When Au(Al) in cubic AlAs is calculated with DD-RSH-CAM, the distance from the Au atom to its nearest neighbour, As (charge +1) is 2.49 Å, the displacement of the Au atom from the lattice site (charge +1) is 0.12 Å, the distance from the Au atom to its nearest neighbour, As (charge -1) is 2.50 Å, the displacement of the Au atom from the lattice site (charge -1) is 0.09 Å, the distance from the Au atom to its nearest neighbour, As (charge -2) is 2.48 Å and the displacement of the Au atom from the lattice site (charge -2) is 0.15 Å.
We ran r2SCAN+rVV10 on Au(In) in ZB InAs and found that its distance from the Au atom to its nearest neighbour, As (charge -1) is 2.51 Å and its displacement of the Au atom from the lattice site (charge -1) is 0.01 Å.